amorphous In-Ga oxide (In:Ga = 1:2), O atom (bonded to 3 In and 1 Ga; 3.85 Å from the defect) at an O vacancy (charge 0; the missing O was bonded to 2 In and 1 Ga; nearest metals Ga at 1.4 Å, In at 2.1 Å, In at 2.5 Å, Ga at 2.9 Å and Ga at 3.3 Å)
functional: HSE06 on r2SCAN geometries
remark: such values missed their lab check; a learned potential made the glass
¹⁷O quadrupolar coupling constant C_Q: 1.56 MHz

single aluminum adatom at an A-type step, with its square microfacet, on Ti(0001)
functional: RPBE
remark: the same calculation in r2SCAN+rVV10 missed its lab check on barriers
upper-terrace diffusion barrier (hopping): 0.147 eV
hopping activation energy along the base of the step: 0.366 eV
E_hop for descent over the step (from the upper edge): 1.084 eV
additional step-edge barrier for hopping down, taken as descent saddle energy minus terrace saddle energy: 0.853 eV
step-descent barrier by exchange, from the upper step edge: 0.308 eV
ΔEES for the exchange mechanism, ETS(descent) − ETS(terrace): 0.078 eV

Si adatom on the MoSi2(101) surface terminated by Si atoms (bulk space group C11b), most stable termination, unreconstructed
functional: r²SCAN
remark: not checked against measurements; this ideal face wouldn't be stable in equilibrium
Vineyard attempt frequency across [010]: 4.9 THz
magnitude of the imaginary frequency at the saddle point, across [010]: 2.7 THz

amorphous multicomponent oxide with In, Ga and Zn cations in a mole ratio of 2:3:1, O atom (neighbours Zn at 1.98 Å (which has 5 O), In at 2.14 Å (6 O), In at 2.22 Å (4 O), In at 2.35 Å (6 O); 3.53 Å from the defect) at an O vacancy (charge 0; the missing O was bonded to 1 In, 1 Ga and 1 Zn; nearest metals In at 1.8 Å, Ga at 2.0 Å, Zn at 2.2 Å, In at 3.3 Å and In at 3.5 Å), broadening of 1 eV, energy axis shifted so the ZnO peak matches experiment
functional: r2SCAN with a full core hole
remark: such values missed their lab check; a learned potential made the glass; includes a lasting rearrangement of the glass
oxygen K-edge XAS onset (0.25 Mb cross-section threshold): 531.58 eV
intensity-weighted mean energy of the O K-edge absorption (528–548 eV): 538.28 eV
1st peak energy in O K-XANES (of 2 peaks): 534.2 eV
O K-edge photoabsorption peak location (no. 2 of 2): 538.7 eV

amorphous Ga-Zn mixed oxide with a molar Ga-to-Zn ratio of 1:1, O atom (neighbours Ga at 1.88 Å (which has 5 O), Ga at 1.89 Å (4 O), Zn at 1.95 Å (5 O), Zn at 2.47 Å (5 O)), sample 7, generated by quenching, no defect introduced, smeared by 1 eV, energy axis anchored to the peak position measured for ZnO
functional: LAK with a full core hole on r2SCAN geometries
remark: not checked against measurements; a learned potential made the glass
peak absorption cross section at the oxygen K edge (1st peak out of 3): 1.04 Mb
peak absorption cross section at the oxygen K edge (2nd peak out of 3): 0.62 Mb
O K-edge XANES peak cross-section (peak 3 of 3): 0.81 Mb

Al(CH3)2 adsorbed on Al/Cu-terminated θ-CuAl2(101)
functional: r2SCAN+rVV10//rev-vdW-DF2
remark: the same calculation in rev-vdW-DF2 missed its lab check
energy of formation from Al(s), CH4(g) and H2(g): 0.55 eV

cubic CeO2, nickel substituting for cerium (Ni_Ce)
functional: r2SCAN with HSE06 band edges
remark: less sure for a partly filled d or f shell; r2SCAN misplaces the host's 4f levels; the host's gap may be too narrow; this method missed its lab check
trap level Et − Ev (5+/3+): 0.76 eV
trap depth Ec − Et (5+/3+): 2.87 eV
trap level Et − Ev (+/−): 1.44 eV
trap depth Ec − Et (+/−): 2.19 eV
trap level Et − Ev (−/2−): 1.93 eV
trap depth Ec − Et (−/2−): 1.70 eV

monoclinic HfO2 [P21/c], In on Hf's site next to interstitial Cu, charge -1, spin 1/2, about C1 symmetry, nucleus: Hf with 7 O at 2.07 to 2.28 Å and 1 Cu at 2.69 Å, 2.69 Å from the atom with the most spin
functional: HSE06
remark: this charge is never the stable one
net unpaired spin inside the atomic Voronoi polyhedron: 0.098 electrons
s-orbital spin population in the atom's PAW sphere: 0.001 electrons
l = 1 component of the spin population in the atom's PAW sphere: 0.002 electrons
d-projected spin magnetization within the atom's PAW sphere: 0.083 electrons

MgZnO2 (Pmc21) with Nb on 3.12% of the Zn sites (6.6×10²⁰ cm⁻³), ordered alloy, periodic array of neutral dopants, at the undoped r2SCAN lattice, no spin-orbit coupling
functional: LAK on r2SCAN geometries
remark: the same calculation in HSE06 missed its lab check
Drude optical mass parallel to a for the undoped host bands rigidly filled with the same number of conduction electrons: 0.432 m0
electron optical effective mass along b from the rigid bands of the pristine host at equal carrier density: 0.449 m0
rigid-band optical mass m*_opt along c of the undoped crystal at matched electron density: 0.442 m0

SnS-structured monolayer PbGeSSe with Ge and Se uppermost and Pb and S lowermost, fixed-cell uniform switching path, s the path length in the coordinates of every atom
functional: r2SCAN+rVV10
remark: not checked against measurements
polar cation displacement in the armchair direction at s = 0.09 Å: 0.28 Å
polar cation displacement in the armchair direction at s = 0.17 Å: 0.24 Å
polar cation displacement in the armchair direction at s = 0.28 Å: 0.16 Å
polar cation displacement in the armchair direction at s = 0.37 Å: 0.09 Å
polar cation displacement in the armchair direction at s = 0.47 Å: 0.00 Å
polar cation displacement in the armchair direction at s = 0.61 Å: -0.12 Å

amorphous multicomponent oxide with In, Ga and Zn cations in a mole ratio of 2:1:2, In atom (neighbours O at 2.06, 2.06, 2.19 and 2.22 Å; H at 1.85 and 2.37 Å; nearest metal In at 3.12 Å; 1.85 Å from the defect) at an O vacancy holding two H (charge 0; as two H on metals; the missing O was bonded to 1 In, 1 Ga and 1 Zn; nearest metals Ga at 1.7 Å, Zn at 2.1 Å, In at 2.2 Å, Zn at 3.4 Å and Ga at 3.5 Å)
functional: HSE06 on r2SCAN geometries
remark: such values missed their lab check, which had only other elements; a learned potential made the glass
QCC C_Q for In-115: 407 MHz
quadrupole asymmetry parameter η: 0.47

one Sr atom on free-standing monolayer 1T-TiS2 with two S vacancies, one in each face and as close as they can be
functional: rev-vdW-DF2 on r2SCAN+rVV10 geometries
remark: not checked against measurements; the empty opening is metastable
through-sheet diffusion barrier from where the atom lands: 1.75 eV